* Al4 Cu1 Ni2(11-20) slab in R3m, 6.9-Å-thick slab: r2SCAN+rVV10 vacuum work function 4.35 eV
* Au4 Pt1 Y5(101) slab in P4/mmm, 10.4-Å-thick slab: MS-PBEl vacuum work function 3.48 eV
* C1 Rh1 V2(11-20) slab in R3m, 4.3-Å-thick slab: r²SCAN vacuum work function 4.17 eV
* Hf1 O1 Ti2(100) slab in Cmmm, 4.6-Å-thick slab: r²SCAN vacuum work function 3.87 eV
* Au3 Zr1(100) slab in Pmmn, 7.2-Å-thick slab: GGA-PBEsol vacuum work function 4.62 eV
* Sn1 V2(101) slab in I4/mmm, 15.2-Å-thick slab: r²SCAN vacuum work function 3.44 eV
* TaNb2Mo5 in I4/mmm, (100) surface, 4.5 Å film: HSE12s vacuum work function 4.46 eV
* S5 Se5 Sn4 Ta1 in Cm, two-dimensional (2D) nanosheet, 2-layer slab: r2SCAN+rVV10 (remark: doubtful) vacuum work function 5.51 eV
* Ti4Ir3 in P-1, (001) surface, 11.7 Å film: HSE06 vacuum work function 3.99 eV
* Ge2 O1 Sc4(100) slab in I4/mmm, 6.2-Å-thick slab: GGA-PBEsol vacuum work function 3.44 eV
* Cd1 S1(110) slab in P4_2/mnm, 7.5-Å-thick slab: LDA vacuum work function 5.11 eV; vs experiment: Cd1 S1 (P63mc): work function 4.7 eV
* Al1 C2 Cr4 Ge1(11-20) slab in P-6m2, 7.1-Å-thick slab: GGA-PBEsol vacuum work function 4.25 eV